Computed values

CdSeO3·H2O (Pnma) / r²SCAN+rVV10 / bulk modulus: 31 GPa
Mg4RhPd (P4/mmm) / r2SCAN / bulk modulus: 69 GPa
WFe2B (Cmcm) / r2SCAN / bulk modulus: 259 GPa
SrIrF6·2H2O (P21/c, #14) / r2SCAN / bulk modulus: 25 GPa
Mn3Cr2Ti (P4/mmm, #123) / r2SCAN / bulk modulus: 80 GPa
SnInAg2 (Amm2, #38) / r2SCAN / bulk modulus: 66 GPa
La3BaS4 (P63/mmc, #194) / r²SCAN+rVV10 / bulk modulus: 74 GPa
Zr4N5 (C2/m, #12) / r2SCAN / bulk modulus: 217 GPa
Pt2Ni3Fe2 (C2/m, #12) / r2SCAN / bulk modulus: 212 GPa
C5H6Br2N2 (Cmce, #64) / r²SCAN+rVV10 / bulk modulus: 15 GPa
ordered Hg0.5Zn0.5S (Pmn21, #31) / r2SCAN / bulk modulus: 66 GPa
Mo2La2O9 (P1, #1) / r2SCAN / bulk modulus: 64 GPa
Sn3AgPd4Sr2 (P-4m2, #115) / r2SCAN / bulk modulus: 81 GPa
NiCoNb4 (P4/mcc, #124) / r2SCAN / bulk modulus: 205 GPa
Hf2Mn3Ge4 (Fmmm) / r2SCAN / bulk modulus: 140 GPa
Sn4AuPd3Y2 (P-4m2, #115) / r2SCAN / bulk modulus: 101 GPa
Al4Fe3Mn (P4/mmm, #123) / r2SCAN / bulk modulus: 130 GPa
RuLa (P63/mmc, #194) / r2SCAN / bulk modulus: 89 GPa
BiHf2P (P63/mmc, #194) / r2SCAN / bulk modulus: 120 GPa
CuY2Si (Amm2, #38) / r2SCAN / bulk modulus: 78 GPa
Eu2CsI5 (P21/c, #14) / r²SCAN+rVV10 / bulk modulus: 21 GPa
BiGd3O3 (C2/m, #12) / r2SCAN / bulk modulus: 98 GPa
SnCu6O8 (Fm-3m, #225) / r2SCAN / bulk modulus: 150 GPa
Sr3Pd3In (Cmcm) / r2SCAN / bulk modulus: 49 GPa